Rb2ZrF6 (space group P-3m1) by r2SCAN+rVV10 → ω_max(Γ) with LO-TO splitting 589 cm⁻¹
ZrSnS3 (space group Pnma) by RPBE (remark: it relaxed far from the starting structure) → ω_max(Γ) with LO-TO splitting 315 cm⁻¹
monoclinic perovskite BiMnO3 (space group C2/c) by BEEF-vdW (remark: the same as without the splitting, since it is a metal in BEEF-vdW) → ω_max(Γ) with LO-TO splitting 503 cm⁻¹
rock-salt TmTe (space group Fm-3m), 4f electrons in the valence by GGA-PBEsol (remark: the same as without the splitting, since it is a metal in PBEsol) → ω_max(Γ) with LO-TO splitting 133 cm⁻¹ [measured: zone-centre LO phonon 146 cm⁻¹ (IR reflectivity)]
zircon-type ScPO4 by r²SCAN → ω_max(Γ) with LO-TO splitting 1203 cm⁻¹
rutile ZnF2 (space group P4_2/mnm) by BLYP → ω_max(Γ) with LO-TO splitting 471 cm⁻¹